WC predicts that Y2GeS [R-3m] has an enthalpy of formation of -1.6 eV/atom.

r2SCAN meta-GGA predicts that TaRuIrRh [Pmmm] has an enthalpy of formation of -0.6 eV/atom.

r2SCAN meta-GGA gives Ba₂SbAs₃Bi₂ [P1] an enthalpy of formation of -0.6 eV/atom.

HSE06 hybrid DFT predicts that Sc₄Ga₂N [I4/mmm] has an enthalpy of formation of -1.0 eV/atom.

PBEsol+D3 gives BaZn₂O₃ [Immm] an enthalpy of formation of -2.0 eV/atom.

DFT-LDA gives Rb₂SiGeH₆ [Pm] an enthalpy of formation of -0.2 eV/atom.

MACE-MPA-0 (machine-learned potential) gives Al4PN2Sb [P-4m2] an enthalpy of formation of -0.7 eV/atom.

MACE-MPA-0 (machine-learned potential) predicts that Nb5Mo [Cmmm] has an enthalpy of formation of 0.0 eV/atom.

r2SCAN meta-GGA gives titanium orthosilicate (TiSiO₄) [I4̄] an enthalpy of formation of -3.1 eV/atom.

rMS-RPBEl predicts that Bi₄O₄TeSe [Cmmm] has an enthalpy of formation of -0.7 eV/atom.

SevenNet-0 (machine-learned potential) predicts that ScTiSnN [P6̄m2] has an enthalpy of formation of -1.2 eV/atom.

DFT-LDA gives TlAlPAs [Cm] an enthalpy of formation of -0.2 eV/atom.